Calculated properties

* hexagonal CsSrCO3F (P-6m2, #187): vdW-DF-cx (remark: doubtful) hole mass (harmonic mean over directions) 2.117 m_e
* Mg3BN3 (P63/m): WC hole mass (harmonic mean over directions) 1.903 m_e
* tetragonal rubidium aluminate (RbAlO2) (I-42d, #122): revTPSS hole mass (harmonic mean over directions) 1.804 m_e
* monoclinic NaY2AgSe4 (P2/m, #10): GGA-PBEsol (remark: doubtful) hole mass (harmonic mean over directions) 0.347 m_e
* YNaSTe (Cmmm): GGA-PBEsol hole mass (harmonic mean over directions) 0.286 m_e, shear modulus (Hill average) 31.72 GPa, Young's modulus (Hill average) 79.38 GPa, highest zone-centre vibration of the computed cell 287.1 cm⁻¹, Poisson's ratio (Hill average) 0.251, longitudinal speed of sound in a polycrystal 4.663 km/s
* monoclinic Na4H2O2BrCl (Pm, #6): mTASK (remark: doubtful) hole mass (harmonic mean over directions) 1.787 m_e
* tetragonal In2AlP2As (I-4m2, #119): GGA-PBEsol hole mass (harmonic mean over directions) 0.156 m_e, shear modulus (Hill average) 33.33 GPa, Young's modulus (Hill average) 86.17 GPa, elastic constant C11 122.6 GPa, elastic constant C12 32.59 GPa
* cubic LiHfPtIn (F-43m, #216): GGA-PBEsol hole mass (harmonic mean over directions) 0.573 m_e, shear modulus (Hill average) 72.62 GPa, Young's modulus (Hill average) 185.4 GPa, elastic constant C11 194.1 GPa, elastic constant C12 110.5 GPa
* InSn3C3N (Pm): LAK hole mass (harmonic mean over directions) 0.295 m_e
* rhombohedral Al5P2As2Sb (R3m, #160): r²SCAN hole mass (harmonic mean over directions) 0.295 m_e
* cubic LiGaC (F-43m, #216): GGA-PBEsol hole mass (harmonic mean over directions) 0.279 m_e, shear modulus (Hill average) 125.7 GPa, Young's modulus (Hill average) 284.3 GPa, elastic constant C11 340.6 GPa, elastic constant C12 22.57 GPa, elastic constant C44 107.3 GPa
* monoclinic AgHgPSe4 (Pc, #7): GGA-PBEsol hole mass (harmonic mean over directions) 0.834 m_e, shear modulus (Hill average) 16.54 GPa, Young's modulus (Hill average) 43.00 GPa, highest zone-centre vibration of the computed cell 406.9 cm⁻¹, Poisson's ratio (Hill average) 0.300, longitudinal speed of sound in a polycrystal 2.993 km/s
* orthorhombic Ba2SnOS3 (Immm, #71): r²SCAN+D3(BJ) hole mass (harmonic mean over directions) 0.742 m_e
* cubic CrSnO4 (P2_13, #198): r²SCAN+rVV10 hole mass (harmonic mean over directions) 2.180 m_e
* tetragonal RbNaCdSnS4 (I-4, #82): DFT-LDA hole mass (harmonic mean over directions) 0.799 m_e
* orthorhombic LaAlOTe2 (Pca2_1, #29): r²SCAN hole mass (harmonic mean over directions) 0.508 m_e, shear modulus (Hill average) 28.21 GPa, Young's modulus (Hill average) 71.25 GPa, highest zone-centre vibration of the computed cell 458.6 cm⁻¹, Poisson's ratio (Hill average) 0.263, longitudinal speed of sound in a polycrystal 3.936 km/s